First-principles data

Crystal, Symmetry, Case, Method, Result
Nb2O3 (niobium(III) oxide), "C2/c, No. 15", -, DFT-r2SCAN, net magnetic moment 0.00 μB/atom
LiMnBO3 (lithium manganese borate), "Cc, No. 9", -, r²SCAN+U, net magnetic moment 0.00 μB/atom
Ti2B2N, "R-3m, No. 166", spin-unpolarized, DFT-PBE, formation energy -1.30 eV/atom
KTbO2, "R-3m, No. 166", -, "PBEsol, at 300 K with vibrations", volume at 300 K with vibrations by PBEsol 16.21 Å³ per atom